Computed values

Q: What does rev-vdW-DF2 give for Al substituting for Sc at the coincidence interface of Al3Sc(111) with two sheets of graphene (one antisite atom per 0.87 nm², matched at 3:16 surface cells, rotated by 30°, graphene strained by 1.8% and 1.8%) (remark: the same calculation in r2SCAN missed its lab check; an idealized interface, with no sites tried inside the graphene)?
A: The Rice-Wang change in the work of separation per antisite atom (negative if embrittling) (antisite atom on the Al3Sc fracture surface) is 0.04 eV.

Q: What does RPBE give for Rh_Al at the Σ3 (111)[1-10] STGB in CsCl-type RhAl (one antisite atom per 0.61 nm²) (remark: not checked against measurements; the fracture surfaces are metastable)?
A: The Rice-Wang change in the work of separation per antisite atom (negative if embrittling) (antisite atom at its most stable site on either fracture surface) is -0.60 eV.

Task: estimate the RPBE result for Ni substituting for Si at the (111) twin boundary in MnP-type NiSi (one antisite atom per 1.14 nm²) (remark: not checked against measurements; a lower, rearranged form isn't counted; the cut leaves faces that lie above the crystal's plain ones).
Answer: Rice-Wang change in the work of separation per antisite atom (negative if embrittling) (antisite atom at its most stable site on either fracture surface) 0.30 eV

Q: What does RPBE give for Al substituting for Ni at the coincidence interface of NiAl(110) with Ta-terminated WC-type TaN(0001) (one antisite atom per 1.51 nm², matched at 13:20 surface cells, rotated by 16.1°, TaN strained by 1.5% and -0.6%) (remark: the same calculation in r2SCAN missed its lab check; an idealized interface, with no sites tried inside the TaN; the conductor would break within itself first)?
A: The Rice-Wang change in the work of separation per antisite atom (negative if embrittling) (antisite atom on the TaN fracture surface) is 0.06 eV.